First-principles data

| Compound | Space group | lab value | Functional | Result |
|---|---|---|---|---|
| NbN<sub>2</sub>F<sub>5</sub> | Imm2 | - | HSE06 | ε<sub>inf</sub> 2.03; index of refraction 1.42; double refraction 0.060; reflectance in the transparent region below the gap 0.031; electronic polarizability 7.81 Å³ per formula unit |
| C<sub>16</sub>H<sub>20</sub>MnN<sub>8</sub>O<sub>6</sub> | P-1 | - | HSE06 | ε<sub>inf</sub> 2.85; index of refraction 1.69; double refraction 0.362; reflectance in the transparent region below the gap 0.066; electronic polarizability 42.3 Å³ per formula unit |
| strontium hydroxide (Sr(OH)<sub>2</sub>) | Pnma | refractive index = 1.61 (at 589 nm, greatest principal value) | HSE06 | ε<sub>inf</sub> 2.54; index of refraction 1.59; double refraction 0.024; reflectance in the transparent region below the gap 0.053; electronic polarizability 4.71 Å³ per formula unit |
| alpha-zinc pyrovanadate | C2/c | - | r2SCAN | ε<sub>inf</sub> 4.15; ε<sub>ion</sub> 5.29; index of refraction 2.04; double refraction 0.058; reflectance in the transparent region below the gap 0.117; electronic polarizability 17.7 Å³ per formula unit |